Computed values

| crystal | space group | functional | remark | net magnetization [μB/atom] |
|---|---|---|---|---|
| Lu4O5S | P21/m | DFT (r2SCAN) | - | 0.00 |
| Ni3PbGeS2 | R-3m | DFT (r2SCAN) | - | 0.00 |
| TiCu4S4 | I-42m | r2SCAN+rVV10 | - | 0.00 |
| Co3Mo3Nb | P-6m2 | r2SCAN+rVV10 | - | 0.26 |
| Mn3O6H2 | C2 | r2SCAN+U | - | 1.00 |
| BaPoO3 | R3c | hybrid DFT (HSE06) | - | 0.00 |
| Ni3FeNdB | P6/mmm | DFT (r2SCAN) | 4f moments left out | 0.54 |
| Li7N2F | P-3m1 | DFT (r2SCAN) | - | 0.00 |
| ZnGeAsP | I212121 | DFT (r2SCAN) | - | 0.00 |
| Na2TiF6 (disodium hexafluorotitanate) | Fddd | DFT (r2SCAN) | - | 0.00 |
| CrRbCl3 | Pm-3m | DFT (r2SCAN) | - | 0.80 |
| LaF3 (lanthanum(III) fluoride) | Fm-3m | DFT-PBE | - | 0.00 |
| Ni4Fe8Ce | I4/mmm | DFT (r2SCAN) | - | 1.85 |
| GaNi8Ti | P4/m | r2SCAN+rVV10 | the magnetic order is undecided | 0.26 |
| Ca5S4Br2 | P-3m1 | r2SCAN+rVV10 | - | 0.00 |
| hcp Re | P63/mmc | DFT (r2SCAN) | - | 0.00 |